1. Fe₄Pt₃Ni in Pmmm: r2SCAN+rVV10 (remark: doubtful: it includes the strain energy of another functional's geometry) ΔEf -0.28 eV/atom
2. Hf₂ZrSnS₈ in P1: BEEF-vdW (remark: doubtful: it includes the strain energy of another functional's geometry) ΔEf -1.29 eV/atom
3. Fe₇Pt₉ in I4/mmm: SevenNet-0 (machine-learned potential) (remark: not the ground state) ΔEf -0.18 eV/atom
4. In₄GaScAs₆ in Pmm2: PBEsol ΔEf -0.29 eV/atom
5. Ti₂PtSe₆ in C2/m: vdW-DF-C09 ΔEf -0.86 eV/atom
6. TiW₂CrN₂ in P4mm: r²SCAN ΔEf -0.68 eV/atom
7. MnFe in Pm3̄m: LDA (remark: doubtful: it includes the strain energy of another functional's geometry) ΔEf 0.10 eV/atom
8. Zr₂BiAs in R3̄m: SCAN+rVV10 ΔEf -0.87 eV/atom
9. V₂Fe in P3̄m1: LDA (remark: doubtful: it includes the strain energy of another functional's geometry) ΔEf -0.23 eV/atom
10. Hf4PbC2Se in P-6m2: PBEsol ΔEf -0.98 eV/atom
11. HfVSn2S8 in P3m1: r2SCAN+D3(BJ) ΔEf -0.99 eV/atom
12. LiNi2Al in P4/mmm: SevenNet-l3i5 (machine-learned potential) ΔEf -0.38 eV/atom